{"formula": "NiSi4Ti3", "sg": "Pm", "case": "ε_biax = -3% in the (100) plane", "xc": "PBEsol", "lattice constant a [Å]": 5.038, "lattice constant b [Å]": 3.757, "lattice constant c [Å]": 5.722, "density [g/cm³]": 4.946, "mean distance to the nearest neighbour [Å]": 2.411, "shortest distance from Si to its first shell of neighbours [Å]": 2.245}
{"formula": "Pb3Zn", "sg": "P63/mmc", "xc": "PBE", "density [g/cm³]": 9.973, "mean distance to the nearest neighbour [Å]": 3.367, "lattice constant a [Å]": 6.832, "lattice constant c [Å]": 5.660, "shortest distance from Pb to another atom [Å]": 3.350}
{"formula": "Ge11Si", "sg": "P3m1", "xc": "PET-OMAD-S (machine-learned potential)", "lowest optical phonon at the zone centre (negative if imaginary) [cm⁻¹]": 39.59}
{"formula": "Bi2GeSb2Te7", "sg": "P3m1", "xc": "LDA", "remark": "doubtful: it includes the strain energy of another functional's geometry", "formation energy [eV per atom]": -0.13}
{"formula": "Cu2Pd5", "sg": "C2/m", "case": "applied [100]–[010] shear of +5.4%", "xc": "PBEsol", "density of states within about 0.2 eV of the Fermi level [states/eV per atom]": 1.262}
{"formula": "γ-Si3N4", "sg": "Fd-3m", "case": "+5.4% shear strain between [001] and [110]", "xc": "PBE", "mean distance to the nearest neighbour [Å]": 1.811, "shortest distance from N to its first shell of neighbours [Å]": 1.753, "longest distance from N to its first shell of neighbours [Å]": 1.897}
{"formula": "AgBr4CuRb", "sg": "P42/mmc", "xc": "MACE-MPA-0 (machine-learned potential)", "shear modulus (Hill average) [GPa]": 7.94, "Young's modulus (Hill average) [GPa]": 20.38, "highest zone-centre vibration of the computed cell [cm⁻¹]": 183.1, "energy relative to the I-4m2 order [meV/atom]": 0.017, "Poisson's ratio (Hill average)": 0.283}
{"formula": "S4SnV", "sg": "P2/m", "xc": "PBE", "density of states within about 0.2 eV of the Fermi level [states/eV per atom]": 0.454, "spin polarisation near the Fermi level [%]": 63.29, "largest spin moment on one atom [μB]": 0.822}